HSE06 predicts that an O vacancy decorated with 2 F atoms close to the a-Al₂O₃/bixbyite-In₂O₃(001) interface (0.0 Å into the bixbyite In2O3 from interface 1) (remark: one site in one model; not checked against measurements) has a binding energy (positive if bound) relative to 2 separate atoms of interstitial F 7.2 Å into the bixbyite In2O3 (Fermi level at the VBM of bixbyite In2O3) of 0.14 eV, a binding energy (positive if bound) relative to 2 separate atoms of interstitial F 7.2 Å into the bixbyite In2O3 (Fermi level at mid-gap of bixbyite In2O3) of 5.34 eV and a binding energy (positive if bound) relative to 2 separate atoms of interstitial F 7.2 Å into the bixbyite In2O3 (Fermi level at the CBM of bixbyite In2O3) of 5.27 eV.